Calculated properties

* ordered Mg0.2Zn0.8Se0.2Te0.8 (space group Imm2): r²SCAN formation enthalpy -0.7 eV per atom
* Ca3SrTaNbO9 (space group P3m1): N12 (remark: doubtful) hole eff. mass (directional harmonic avg.) 2.041 m0